compound & symmetry & case & theory & remark & result \\
\hline
Ta4CoP & I422 & Te substituting for P, 1 in 4 & PET-OMat-S (machine-learned potential) & - & ΔE_sub 3.13 eV \\
cotunnite PbCl₂ & Pnma & (001)-oriented surface, 10.0-Å-thick slab & r2SCAN meta-GGA & - & E_vac − E_CBM 4.18 eV \\
Y₃Sc₂ & R3̄m & (112̄0)-oriented surface, 5.1-Å-thick slab & DFT (PBEsol) & - & DOS near EF (about ±0.2 eV) 2.518 states/eV per atom \\
double perovskite Sr2AlTaO6 & Fm-3m & Hg substituting for Al, 1 in 4 & r2SCAN meta-GGA & doubtful & net magnetic moment of the simulation cell (spin only) 0.999 μ_B; largest on-site spin moment 0.251 μ_B \\
W₃S₄Te₂ & Cm & Te-site Se (SeTe) (site 1 of 2), site fraction 1/6 & r2SCAN+D3(BJ) & - & lattice constant a 13.27 angstrom; unit cell dimension b 3.274 angstrom; c lattice constant 10.05 angstrom; mean dopant–neighbour distance over the 3 closest atoms 2.530 angstrom; relative change in volume per atom -1.082 % \\
YGeS & P4/nmm & (101)-oriented surface, 17.2-Å-thick slab & vdW-DF-cx & - & work function Φ 4.42 eV \\
SrAu₂AgAl₂ & - & (11-20) film, about 9 Å thick, with magnesium in place of the outermost silver & r2SCAN meta-GGA & doubtful & DOS near EF (about ±0.2 eV) 0.395 states/eV per atom \\
KBa4Bi3O & Fmmm & Eu substituting for Ba, 1 in 16 & HSE06 hybrid DFT & - & calculated gap between the highest occupied and lowest unoccupied levels 1.304 eV; net magnetic moment of the simulation cell (spin only) 7 μ_B; largest on-site spin moment 6.819 μ_B \\
fct FePt & - & Fe-site Ga (GaFe), site fraction 1/16 & DFT (PBEsol) & doubtful & net magnetic moment of the simulation cell (spin only) 48.63 μ_B \\
KCN & Cc & (010)-oriented surface, 8.7-Å-thick slab & HSE06 hybrid DFT & - & calculated lowest direct bandgap 6.664 eV \\
MgTiCu₄ & P4/mmm & neutral Ti-on-Cu antisite defect (TiCu) (9-fold site), 24 atoms per supercell, pure elements as reference & PET-OMat-S (machine-learned potential) & - & energy of formation 1.08 eV \\
CoBiAsO5 & P-1 & neutral Li interstitial, 32-atom cell & r2SCAN meta-GGA & - & calculated maximum gap around the Fermi energy 0.669 eV; calculated gap between the highest occupied and lowest unoccupied levels 0.167 eV \\